Computed values

| formula | symmetry | functional | remark | formation energy from the elements [eV/atom] |
|---|---|---|---|---|
| Cu4Rh2NiAl7 | #12 | PET-OMat-S (machine-learned potential) | - | -0.5 |
| Rb2PdO2 | #71 | DFT (LDA) | doubtful: it includes the strain energy of another functional's geometry | -1.2 |